Simulation summary

formula	symmetry	system	theory	DOS near EF (about ±0.4 eV) [states/eV per atom]
Ta3S4	P63/m	Cl substituting for S (6-fold site), 1 in 16	GAM	0.339
Ba2AgAuAs2	P-6m2	-	DFT (PBEsol)	0.122